## ordered ScTa0.5Nb0.5O4 (P1, #1)
revPBE results
remark: doubtful: it includes the strain energy of another functional's geometry
mixing enthalpy with respect to Pc ScTaO4 and Pc ScNbO4: 1.128 meV/atom